Simulation summary

We ran SevenNet-l3i5 (machine-learned potential) on Ti2MnCo (space group P4/mmm, no. 123) and found that its volume is 13 Å³ per atom.
We ran PBE+D3(BJ) on a 2D slab of BiSb3Se2Te4 (space group Cm, no. 8) (1-layer slab) and found that its electron affinity is 4.3 eV.
When CoAu3 (space group Pm-3m) is calculated with GGA-PBE (remark: not the ground state), the density of states within about 0.4 eV of the Fermi level is 0.900 states/eV per atom, the spin polarisation near the Fermi level is -63.03 %, the shear modulus (Hill average) is 17.16 GPa, the Young's modulus (Hill average) is 49.42 GPa, the largest spin moment on one atom is 1.925 μB and the energy of mixing from Au and Co in the Fm-3m structure is 223.4 meV/atom.
When Ti6VW3Si6 (space group P312, no. 149) is calculated with optB88-vdW, the volume is 15 Å³ per atom.
We ran GGA-PBE on a (10-11)-oriented AgAl surface (space group R-3m, no. 166) (7.7 Å thick film) and found that its mean distance to the nearest neighbour is 2.691 Å, its distance between the film's outermost nuclei is 6.731 Å and its shortest distance between two atoms is 2.669 Å.
When the (11-20) surface of In2GaP3 (space group P3m1) (4.1 Å film) is calculated with GLLB-SC, the theoretical band gap is 3.1 eV.
When Zn_Ga (4-fold site) in Ga3Te4 (space group Fd-3m, no. 227) (doped with 16.7% zinc) is calculated with DFT-LDA, the density of states within about 0.4 eV of the Fermi level is 0.273 states/eV per atom.
When N substituting for O (3-fold site) in monoclinic HfO2 (space group P21/c) (12.5% N) is calculated with GGA-PBEsol (remark: doubtful), the largest spin moment on one atom is 0.488 μB.
When ScIn3Si4O14 (space group C2, no. 5) is calculated with SevenNet-l3i5 (machine-learned potential), the volume is 12 Å³ per atom.
We ran GGA-PBE on a neutral Mo vacancy in WMoSTe3 (space group P3m1) (24-atom cell, from the pure elements) (remark: doubtful: it includes the strain energy of another functional's geometry) and found that its formation energy is 3.5 eV.
We ran GGA-PBEsol on a (100)-oriented CaAgCoAs2 surface (space group I-4m2, no. 119) (4.1 Å thick film) and found that its density of states within about 0.2 eV of the Fermi level is 0.609 states/eV per atom.
When SrPdPt (space group Imma, no. 74) is calculated with GGA-PBEsol, the volume is 20 Å³ per atom.
When PtAuSn8 (space group C2, no. 5) is calculated with GGA-PBEsol, the density of states within about 0.4 eV of the Fermi level is 0.405 states/eV per atom.
When the (100) surface of RbCuTe (space group P4/nmm) (11.8 Å film) is calculated with GGA-PBEsol (remark: doubtful: it includes the strain energy of another functional's geometry), the surface energy is 0.2 J/m².
When a (001)-oriented rock-salt YAs surface (5.7 Å thick film) is calculated with r²SCAN, the mean distance to the nearest neighbour is 2.865 Å, the distance between the film's outermost nuclei is 3.063 Å and the shortest distance between two atoms is 2.865 Å.
When In_Li (next to 4 Bi and 4 Li) in cubic Li3Bi (doped with 2.08% indium) is calculated with HSEsol (remark: doubtful: the step to a band edge, which was taken from another method's bands, may not hold here), the theoretical gap between filled and empty levels is 0.037 eV.